First-principles data

crystal	space group	functional	result
Ba3Sr2Pd	Immm	r²SCAN	elastic constant (C44) 8.7 GPa; elastic constant (C55) 2.8 GPa; elastic constant (C66) 9.1 GPa
cubic MgNiPdGa	F-43m, No. 216	r²SCAN	elastic constant (C11) 146 GPa; elastic constant (C12) 130 GPa; elastic constant (C44) 72.6 GPa
wurtz-kesterite Ag2CdSnS4	-	r²SCAN+rVV10	elastic constant (C46) 0.4 GPa
monoclinic Ba3Mn2Ge4O14	C2, No. 5	r²SCAN+U	elastic constant (C46) -0.6 GPa
hexagonal FrMgI3	P63/mmc, No. 194	r²SCAN+rVV10	elastic constant (C11) 29.7 GPa; elastic constant (C12) 9.9 GPa; elastic constant (C13) 5.1 GPa; elastic constant (C33) 37.0 GPa; elastic constant (C44) 2.5 GPa
tetragonal AlCrMoO6	P42nm, No. 102	r²SCAN+U	elastic constant (C11) 308 GPa; elastic constant (C12) 209 GPa; elastic constant (C13) 140 GPa; elastic constant (C33) 477 GPa; elastic constant (C44) 126 GPa; elastic constant (C66) 227 GPa
hexagonal La4MnOS6	P63mc, No. 186	r²SCAN	elastic constant (C11) 122 GPa; elastic constant (C12) 56.9 GPa; elastic constant (C13) 45.0 GPa; elastic constant (C33) 123 GPa; elastic constant (C44) 23.3 GPa
monoclinic Y2PtGa	P21/m, No. 11	r²SCAN	elastic constant (C46) 5.7 GPa
rhombohedral Th3Pt4	R-3, No. 148	r²SCAN	elastic constant (C11) 163 GPa; elastic constant (C12) 115 GPa; elastic constant (C13) 122 GPa; elastic constant (C33) 183 GPa; elastic constant (C44) 35.5 GPa; elastic constant (C14) 2.6 GPa
Sr2PtGa3	Pmm2	r²SCAN	elastic constant (C11) 50.5 GPa; elastic constant (C12) 33.6 GPa; elastic constant (C13) 47.0 GPa; elastic constant (C22) 115 GPa; elastic constant (C23) 40.8 GPa; elastic constant (C33) 105 GPa
La2PdGe2	C2/m	r²SCAN	elastic constant (C46) -8.5 GPa
Ba2Ir2Ga5	P4/mmm	r²SCAN	elastic constant (C11) 197 GPa; elastic constant (C12) 16.5 GPa; elastic constant (C13) 18.5 GPa; elastic constant (C33) 74.0 GPa; elastic constant (C44) 13.3 GPa; elastic constant (C66) 13.2 GPa